With vdW-DF, we obtain for L10 PdCo (+1% (001) biaxial strain) a near-Fermi-level density of states (DOS, window half-width ≈ 0.2 eV) of 1.309 states/eV per atom, an average Fermi velocity of 3.106 10⁵ m/s, a spin polarization around the Fermi energy of -80.76 % and a maximum spin magnetic moment on a single atom of 1.860 μ_B. Experiment gives unstrained PdCo (phase not stated) an ordered moment of 2 μB (for Co, neutron diffraction). Calculations on MnP-type NiSi (Pnma) (-1.5% biaxial strain in the (001) plane, other dimensions held) with PBEsol yield a near-Fermi-level density of states (DOS, window half-width ≈ 0.2 eV) of 0.242 states/eV per atom, a strain energy E_s of 8.019 meV per atom and a ⟨σ_∥⟩ (tension positive) of -7.331 GPa. With r2SCAN, we obtain for Co₅Fe₂ (I4/mmm) (-0.5% (001) biaxial strain) a near-Fermi-level density of states (DOS, window half-width ≈ 0.2 eV) of 0.771 states/eV per atom, a spin polarization around the Fermi energy of -64.52 % and a maximum spin magnetic moment on a single atom of 2.854 μ_B. With PBEsol, we obtain for tetragonal RuNb a near-Fermi-level density of states (DOS, window half-width ≈ 0.2 eV) of 1.160 states/eV per atom, an average Fermi velocity of 4.564 10⁵ m/s, a G_H of 57.80 GPa, an E_Hill of 161.2 GPa, an elastic stiffness constant C11 of 331.1 GPa and an elastic stiffness constant C12 of 223.3 GPa. With r2SCAN, we obtain for Pb₂CGe (R3m) a near-Fermi-level density of states (DOS, window half-width ≈ 0.2 eV) of 0.233 states/eV per atom and an average Fermi velocity of 5.837 10⁵ m/s. Calculations on MoTiCN (P3m1) (uniaxial strain ∥ [0001]: +1%) with LDA yield a near-Fermi-level density of states (DOS, window half-width ≈ 0.2 eV) of 0.888 states/eV per atom and an average Fermi velocity of 2.590 10⁵ m/s. Calculations on MgSn (Fm3̄m) with WC yield a near-Fermi-level density of states (DOS, window half-width ≈ 0.2 eV) of 0.613 states/eV per atom and an average Fermi velocity of 9.727 10⁵ m/s. With PBEsol, we obtain for Zr₂SiGe (C2/m) a near-Fermi-level density of states (DOS, window half-width ≈ 0.2 eV) of 0.417 states/eV per atom and an average Fermi velocity of 4.066 10⁵ m/s. With PW91, we obtain for Al₃Cu₂Ru₅ (P2/m) (at 20 gigapascals) a near-Fermi-level density of states (DOS, window half-width ≈ 0.2 eV) of 0.971 states/eV per atom. Calculations on InSbTe₃ (R3m) with LDA (remark: doubtful) yield a near-Fermi-level density of states (DOS, window half-width ≈ 0.2 eV) of 0.196 states/eV per atom. With PBEsol, we obtain for BiInZnNi (P3m1) ((0001) biaxial strain, ε_∥ = +1.5%, ε_⊥ = 0) a near-Fermi-level density of states (DOS, window half-width ≈ 0.2 eV) of 0.407 states/eV per atom, an average Fermi velocity of 7.957 10⁵ m/s, a strain energy E_s of 4.576 meV per atom and a ⟨σ_∥⟩ (tension positive) of 2.518 GPa. Calculations on MnTiLa₂S₆ (Fm3̄m) with PBEsol yield a near-Fermi-level density of states (DOS, window half-width ≈ 0.2 eV) of 0.422 states/eV per atom, a spin polarization around the Fermi energy of -17.50 % and a maximum spin magnetic moment on a single atom of 2.734 μ_B.